| Compound | Symmetry | System | Functional | Result |
|---|---|---|---|---|
| SrLaAuIn | F-43m | - | DFT-PBEsol | near-Fermi-level density of states (DOS, window half-width ≈ 0.4 eV) 0.666 states/eV per atom |
| cobaltous bromide | P-3m1 | 2D slab, 4-layer stack | HSE12 | magnetization M 1.00 μB per atom |